CuInS<sub>2</sub>, film with its surfaces parallel to the (010) planes, film thickness ~8 Å, plane indexed on the ordered lattice by MGGAC → ionisation energy 5.4 eV